First-principles data

formula, case, functional, remark, XPS chemical shift ΔEb of the In 3d level relative to its mean in the defect-free film [eV]
amorphous InGaZnO4 (cooled at 3 K/ps), "In atom (neighbours O at 2.04, 2.11, 2.16 and 2.24 Å; H at 1.78 Å; nearest metal In at 3.09 Å; 1.78 Å from the defect) at interstitial H (charge -1; as H on metal; nearest metals In at 1.8 Å, Ga at 1.9 Å, Ga at 2.5 Å, Ga at 2.8 Å and In at 3.8 Å)", LAK ΔSCF on r²SCAN geometries, "not checked against measurements; a learned potential made the glass; usually not the lowest form at this charge; includes a lasting rearrangement of the glass; without the cell's charged background, about 0.2 eV higher per unit of positive charge", -0.14